| crystal | space group | system | method | result |
|---|---|---|---|---|
| ferberite (FeWO4) | P2/c | +2.25% biaxial strain in the (001) plane, other dimensions held | LDA+U | magnetic moment 0.67 μ_B/atom |
| tetragonal Ba3 Ca1 O10 Ti4 | I4/mmm | using the Ba3EuTi4O10 cell parameters | rMS-RPBEl | calculated bandgap energy 0.00 eV |
| ScMnRh2 | P4/mmm | - | PET-OMat-S (machine-learned potential) | cell volume per atom 15.3 Å³ per atom |
| G-phase MnAl12 | - | +1.5% uniaxial strain parallel to [111] | LAK | calculated bandgap energy 0.00 eV |